1. Ga2SeS in R3m: PBE+D3(BJ) lowest optical phonon at the zone centre (negative if imaginary) 63.32 cm⁻¹
2. rhombohedral perovskite lanthanum gallate: GGA-PBE lowest optical phonon at the zone centre (negative if imaginary) 24.11 cm⁻¹
3. zirconium(IV) nitride in I-43d: GGA-PBEsol lowest optical phonon at the zone centre (negative if imaginary) 59.57 cm⁻¹, mean electronic relative permittivity 7.373
4. PtAgCuIn in Pmmm: SevenNet-l3i5 (machine-learned potential) lowest optical phonon at the zone centre (negative if imaginary) 72.01 cm⁻¹
5. γ-titanium aluminide: r²SCAN lowest optical phonon at the zone centre (negative if imaginary) 280.8 cm⁻¹
6. CuPt-ordered In2PAs, biaxially strained by -1% in the (0001) plane: GGA-PBE lowest optical phonon at the zone centre (negative if imaginary) 44.88 cm⁻¹
7. Ge3C in P-4m2: GGA-PBE lowest optical phonon at the zone centre (negative if imaginary) 97.95 cm⁻¹
8. monoclinic GaAlO3, (010) biaxial strain, ε∥ = +3.6%, ε⊥ = 0: MACE-MPA-0+D3(BJ) (machine-learned potential) lowest optical phonon at the zone centre (negative if imaginary) 115.0 cm⁻¹
9. ScBiO2Te in I4mm: GGA-PBEsol lowest optical phonon at the zone centre (negative if imaginary) 57.02 cm⁻¹
10. MgAl2 in I4/mmm, under 4 GPa pressure: PET-OMat-S (machine-learned potential) lowest optical phonon at the zone centre (negative if imaginary) 183.6 cm⁻¹
11. Al2NP in R3m, [0001], [1-100] shear strain component = +3.38%: PBE+D3(BJ) lowest optical phonon at the zone centre (negative if imaginary) 145.6 cm⁻¹
12. In2ScGaO6 in P-6m2: MACE-MPA-0 (machine-learned potential) lowest optical phonon at the zone centre (negative if imaginary) 75.21 cm⁻¹